Calculated properties

Calculations on La₄Si₂O (I4/mmm, #139) with MACE-MPA-0 (machine-learned potential) yield a Hill shear modulus of 23.15 GPa, a Hill Young's modulus E_H of 61.44 GPa, a C11 of 111.0 GPa, a C12 of 34.85 GPa, a C13 of 32.75 GPa and a C33 of 109.2 GPa.
Calculations on Sb₂Ga₂Se₃Te₃ (R3m, #160) with TASK yield a density of electronic states g(E) within roughly 0.2 eV on either side of the Fermi level of 0.063 states/eV per atom.
With r2SCAN meta-GGA, we obtain for Pt₆IrMn (I4/mmm, #139) (-1.2% (001) biaxial strain) a length of lattice vector a of 5.474 Å, a unit-cell parameter c of 7.929 Å, a theoretical density of 19.82 g/cm³, an average nearest-neighbor distance of 2.737 Å, a minimum distance from Pt to its nearest neighbors of 2.737 Å and a first-shell Pt bond distance (max.) of 2.770 Å.
Calculations on Sr₄PBiS (I4mm, #107) with HSE06 hybrid DFT yield an average volume per atom of 35 Å³ per atom.
Calculations on ScPd5Sb (P4/mmm) with RPA@r2SCAN yield a ΔH_f of -0.7 eV atom⁻¹.
With MS0, we obtain for GaW₂C (P6₃/mmc, #194) a density of electronic states g(E) within roughly 0.2 eV on either side of the Fermi level of 0.510 states/eV per atom.
With DD-RSH-CAM, we obtain for ScLaGeN₂O₂ (P3m1, #156) a calculated lowest direct band-gap energy E_dir of 3.064 eV.
With r2SCAN meta-GGA, we obtain for Bi₂FeZr₆ (P-62m, #189) an average volume per atom of 22 Å³ per atom.